DFT results

crystal	symmetry	functional	anisotropic Eliashberg Tc (r2SCAN) [K]
Mo3Re2Tc3	R32	anisotropic Eliashberg theory in r2SCAN	14.5